Calculated properties

HSE06+D3(BJ) predicts that As on the Se site (As$_{\mathrm{Se}}$) (6-fold site) in rhombohedral Sc$_2$Se$_3$ (R$\bar{3}$m) (1-in-21 replacement) (remark: doubtful: it includes the strain energy of another functional's geometry) has a substitution energy E$_{sub}$ of 2.26 eV.
vdW-DF-cx predicts that As on the N site (As$_{\mathrm{N}}$) (site 2 of 3) in trigonal ScIn$_5$N$_6$ (P31m) (1-in-18 replacement) (remark: doubtful: it includes the strain energy of another functional's geometry) has a substitution energy E$_{sub}$ of 1.67 eV.
PBEsol gives Si on the Ge site (Si$_{\mathrm{Ge}}$) in tetragonal ThFe$_2$Ge$_2$ (I4/mmm) (1-in-10 replacement) a substitution energy E$_{sub}$ of -0.56 eV.
HSE06 predicts that Fe substituting for Co (site 3 of 4) in Ta2MoCo9 (P4/mmm) (1 in 36) has a substitution energy E$_{sub}$ of 0.78 eV.
vdW-DF-cx gives Sn on the In site (Sn$_{\mathrm{In}}$) (next to 4 As) in monoclinic In$_4$AlN$_2$As$_3$ (Cm) (1-in-12 replacement) (remark: doubtful: it includes the strain energy of another functional's geometry) a substitution energy E$_{sub}$ of 0.13 eV.
WC gives Mn on the Cu site (Mn$_{\mathrm{Cu}}$) in orthorhombic CuInHfSe$_4$ (Imma) (1-in-4 replacement) (remark: doubtful: it includes the strain energy of another functional's geometry) a substitution energy E$_{sub}$ of -0.15 eV.
HSE06 gives Se substituting for Te (site 2 of 3) in Sc3SiTe2 (C2/m) (1 in 12) a substitution energy E$_{sub}$ of -0.72 eV.
rev-vdW-DF2 predicts that As on the Rh site (As$_{\mathrm{Rh}}$) in Cr3Si-type Nb$_3$Rh (1-in-8 replacement) (remark: doubtful: it includes the strain energy of another functional's geometry) has a substitution energy E$_{sub}$ of -0.26 eV.
PBEsol predicts that Pb substituting for Pt in Pt3Bi2Se2 (I213) (1 in 12) has a substitution energy E$_{sub}$ of 1.42 eV.
WC predicts that As on the O site (As$_{\mathrm{O}}$) (site 1 of 5) in triclinic CaGe$_2$O$_5$ (1-in-20 replacement) (remark: doubtful: it includes the strain energy of another functional's geometry) has a substitution energy E$_{sub}$ of 6.25 eV.
HSE06 predicts that Sb on the Sn site (Sb$_{\mathrm{Sn}}$) (next to 3 Ge and 1 Sn) in monoclinic ordered Sn$_{0.375}$Ge$_{0.375}$Si$_{0.25}$ (Pm) (1-in-12 replacement) (remark: doubtful: it includes the strain energy of another functional's geometry) has a substitution energy E$_{sub}$ of 0.61 eV.
r²SCAN+SOC gives Zr substituting for Y in YCu4 (Fmmm) (1 in 6) (remark: doubtful: it includes the strain energy of another functional's geometry) a substitution energy E$_{sub}$ of 0.31 eV.
r²SCAN+SOC predicts that Al on the Sn site (Al$_{\mathrm{Sn}}$) in tetragonal MgAg$_2$Sn (P4/mmm) (1-in-8 replacement) (remark: doubtful: it includes the strain energy of another functional's geometry) has a substitution energy E$_{sub}$ of 0.03 eV.
PBEsol predicts that Sb on the Ti site (Sb$_{\mathrm{Ti}}$) in cubic Laves phase TiCo$_2$ (1-in-16 replacement) has a substitution energy E$_{sub}$ of 1.11 eV.
r²SCAN+SOC predicts that Hf substituting for Ti in L12 TiIr3 (Pm-3m) (1 in 8) (remark: doubtful: it includes the strain energy of another functional's geometry) has a substitution energy E$_{sub}$ of -0.12 eV.
PBEsol predicts that Al on the Mg site (Al$_{\mathrm{Mg}}$) (next to 5 Mg, 8 Rh and 1 Sc) in tetragonal Mg$_4$ScRh$_5$ (P4/mmm) (1-in-16 replacement) has a substitution energy E$_{sub}$ of -1.54 eV.